Q: What does r2SCAN meta-GGA give for SrCo₇Si₃ (P4/nmm)?
A: The modulus of rigidity is 47 GPa and the elastic modulus (E) is 114 GPa.

Task: estimate the r2SCAN+U result for Ni3Co2O6 (C2/m).
Answer: modulus of rigidity 104 GPa and elastic modulus (E) 263 GPa

Q: What does r2SCAN meta-GGA give for Ti₇TcO₁₆ (C2/c)?
A: The modulus of rigidity is 62 GPa and the elastic modulus (E) is 169 GPa.

Q: What does r2SCAN+rVV10 give for Bi₂Sb₂S₃ (R-3m)?
A: The modulus of rigidity is 20 GPa and the elastic modulus (E) is 51 GPa.

Q: What does r2SCAN meta-GGA give for Ge6Si3P4S12 (P-43m)?
A: The modulus of rigidity is 2 GPa and the elastic modulus (E) is 7 GPa.

Q: What does r2SCAN meta-GGA give for AlSi2As (I-42d)?
A: The modulus of rigidity is 48 GPa and the elastic modulus (E) is 120 GPa.

Task: estimate the r2SCAN meta-GGA result for V₂O₅ (Pnnm).
Answer: modulus of rigidity 31 GPa and elastic modulus (E) 77 GPa

Task: estimate the r2SCAN+U+rVV10 result for Tl₂₃Cu₈MoBr₄₈ (P-1).
Answer: modulus of rigidity 9 GPa and elastic modulus (E) 24 GPa

Task: estimate the r2SCAN+rVV10 result for In₂Bi (P6₃/mmc).
Answer: modulus of rigidity 11 GPa and elastic modulus (E) 30 GPa

Q: What does r2SCAN meta-GGA give for Ca₇Ti₈TcO₂₄ (Pm)?
A: The modulus of rigidity is 95 GPa and the elastic modulus (E) is 239 GPa.

Q: What does r2SCAN meta-GGA give for CsTa₃S₆ (P6₃/mcm)?
A: The modulus of rigidity is 22 GPa and the elastic modulus (E) is 56 GPa.

Q: What does r2SCAN meta-GGA give for GeWO4 (P21/c)?
A: The modulus of rigidity is 46 GPa and the elastic modulus (E) is 113 GPa.